- CaCu4In8 in I4/mmm: r2SCAN interband contribution to ε2 at 3 eV 9.5, interband contribution to ε2 at 5 eV 4.1
- MoFe2Ni in P4/mmm: r2SCAN interband contribution to ε2 at 3 eV 27, interband contribution to ε2 at 5 eV 8.0
- PdAu3In2 in C2/m: r2SCAN interband contribution to ε2 at 3 eV 8.9, interband contribution to ε2 at 5 eV 5.4
- CuAgZn6 in Pmm2: r2SCAN interband contribution to ε2 at 3 eV 18, interband contribution to ε2 at 5 eV 3.2
- La6In5Sb in Immm: r2SCAN interband contribution to ε2 at 3 eV 11, interband contribution to ε2 at 5 eV 7.1
- CaPtBi2 in P4/nmm: r2SCAN+rVV10 interband contribution to ε2 at 3 eV 7.8, interband contribution to ε2 at 5 eV 6.3
- Ho2NiGe6 in Amm2: r2SCAN interband contribution to ε2 at 3 eV 16, interband contribution to ε2 at 5 eV 10
- Mg3Co3Si8 in F-43m: r2SCAN interband contribution to ε2 at 0.5 eV 41, interband contribution to ε2 at 0.75 eV 10, interband contribution to ε2 at 1 eV 18, interband contribution to ε2 at 1.25 eV 27, interband contribution to ε2 at 1.5 eV 28, interband contribution to ε2 at 2 eV 20